Task: estimate the SevenNet-l3i5 (machine-learned potential) result for Bi substituting for Si in 3C-SiC in F-43m (1 in 16).
Answer: substitution energy 5.02 eV

Task: estimate the r2SCAN result for the point defect Ti_Ta (site 2 of 2) in monoclinic C5Ta4Zr in C2/m, monoclinic (1 out of 12).
Answer: substitution energy -0.90 eV

Q: What does PET-MAD-S 1.6 (machine-learned potential) give for the point defect Nb_W in cubic O6ReW in Fm-3m, cubic (1 out of 4)?
A: The substitution energy is -1.15 eV.

Q: What does SevenNet-l3i5 (machine-learned potential) give for the point defect K_Sr in hexagonal Ga2Sr in P6/mmm, hexagonal (1 out of 8)?
A: The substitution energy is 1.25 eV.

Q: What does r2SCAN give for the point defect Ag_Ti (site 1 of 3) in orthorhombic Si4TaTi3 in Pmmm, orthorhombic (1 out of 12) (remark: doubtful: it includes the strain energy of another functional's geometry)?
A: The substitution energy is 2.49 eV.

Q: What does SevenNet-0 (machine-learned potential) give for the point defect C_N in rhombohedral La2NP in R-3m, rhombohedral (biaxially strained by +1% in the (0001) plane ({111} in cubic notation), substituted fraction 1/7)?
A: The substitution energy is 2.94 eV.

Q: What does vdW-DF-C09 give for In substituting for Ge in WGeSi in I4mm (1 in 9) (remark: doubtful: it includes the strain energy of another functional's geometry)?
A: The substitution energy is 1.31 eV.

Task: estimate the PBE result for the point defect Ti_Sb in rhombohedral LiNaNbO6Sb in R3, rhombohedral (1 out of 4) (remark: doubtful).
Answer: substitution energy -3.30 eV

Q: What does r2SCAN+rVV10 give for the point defect La_Ce in cubic B6Ce in Pm-3m, cubic (1 out of 4) (remark: doubtful: it includes the strain energy of another functional's geometry)?
A: The substitution energy is -0.41 eV.

Task: estimate the PET-OMat-S (machine-learned potential) result for the point defect Bi_Te (site 2 of 2) in trigonal SSnTe in P3m1, trigonal (1 out of 8) (remark: doubtful: it includes the strain energy of another functional's geometry).
Answer: substitution energy -0.36 eV

Q: What does PBE give for the point defect S_B (site 2 of 3) in hexagonal B2Mo in P6_3/mmc, hexagonal (1 out of 32)?
A: The substitution energy is 6.19 eV.

Q: What does SCAN give for Mo substituting for Nb in NbRh in P4/mmm (1 in 16) (remark: doubtful: it includes the strain energy of another functional's geometry)?
A: The substitution energy is 0.22 eV.

Q: What does SevenNet-0 (machine-learned potential) give for B substituting for C (site 2 of 5) in TiSi4C5 in R3m (1 in 20)?
A: The substitution energy is 1.43 eV.

Q: What does revTPSS give for the point defect Pd_Ni in tetragonal Co2Fe3Ni in P4/mmm, tetragonal (1 out of 4) (remark: doubtful: it includes the strain energy of another functional's geometry)?
A: The substitution energy is 0.37 eV.

Task: estimate the PW91 result for S substituting for As in In2PAs in P-4m2 (1 in 8) (remark: doubtful: it includes the strain energy of another functional's geometry).
Answer: substitution energy -0.02 eV

Task: estimate the r2SCAN result for the point defect P_O (next to 1 Ir) in tetragonal Ba2IrO4 in I4/mmm, tetragonal (1 out of 20).
Answer: substitution energy 4.92 eV